First-principles data

We ran r²SCAN on B4 MgSe and found that its density is 3.274 g/cc, its mean nearest-neighbour distance is 2.570 Å, its unit-cell parameter a is 4.216 Å, its length of lattice vector c is 6.806 Å and its shortest Mg–X distance (X any atom) is 2.570 Å. In experiments on MgSe (P63mc), a = 4.145, c = 6.723 Å (hexagonal). In experiments on MgSe (phase not stated), the density is 4.21 g/cm³.